## tetragonal Fe₂Ga(001) surface (P4/mmm, #123)
r2SCAN results
WF: 4.5 eV